Crystal & Space group & Case & Functional & Remark & Result & lab value \\
\hline
Li5Mg & P-6m2 & (11-20) surface, 7.7 Å film & DFT-PBEsol & - & surface energy σ 0.57 J/m^2 & - \\
NiAu(001) & C2/m & 17.1 Å film & CHGNet 0.3.0 (machine-learned potential) & - & surface energy σ 0.82 J/m^2 & - \\
ordered Zr₀.₅Ti₀.₅O₂(100) & Pmn2₁ & 5.8 Å film & DFT-HSE06 & - & electron affinity (EA) 2.86 eV & - \\
LiNbO₂ & Cmcm & N-on-O substitution (N_O), under -1% of biaxial strain in the (11-20) plane, 6.25% N & DFT-PBEsol & - & a-axis lattice constant 2.922 Å; b-axis length 4.958 Å; c-axis length 10.29 Å; average of the 6 shortest interatomic distances from the doping site 2.075 Å; relative change in volume per atom 0.650 % & - \\
HfO₂(100) & P4₂/nmc & 9.0 Å film & rVV10 & doubtful: it includes the strain energy of another functional's geometry & surface energy σ 1.86 J/m^2 & - \\
body-centered cubic Mo & - & W on a lattice site (W_Mo), 6.25% W & DFT-r2SCAN & - & a-axis lattice constant 3.151 Å; average of the 8 shortest interatomic distances from the doping site 2.731 Å; relative change in volume per atom -0.028 % & - \\
Cs₂SnBr₂I₄(110) & Imm2 & 6.9 Å film & PET-OMat-S (machine-learned potential) & - & surface energy σ 0.03 J/m^2 & - \\
Mg₂Zn₂SiGeS₈ & C2/m & - & DFT (LDA) & doubtful: it includes the strain energy of another functional's geometry & formation energy referenced to the Imma phases of MgZnGeS₄ and MgZnSiS₄ -0.159 meV/atom & - \\
AgNiAu2Sn2 & Cmcm & - & WC & - & average DOS within approximately ±0.4 eV of the Fermi level 0.519 states/eV per atom & - \\
RbLuOS & R3m & - & HSE06@PBE & - & calculated band gap Eg 3.15 eV & - \\
fluorite-type AuAl₂(111) & - & 13.9 Å film & WC & - & calculated band gap Eg 0.00 eV & bulk AuAl2 (Fm-3m): band gap = 0 eV (a metal, no gap) \\
Sr₄H₄Br₃Cl & I4mm & - & DFT-PBE & - & longitudinal sound velocity vl (polycrystalline) 3.726 km s⁻¹; transverse elastic wave velocity in the polycrystal 2.137 km s⁻¹; θD^el 253.1 K & - \\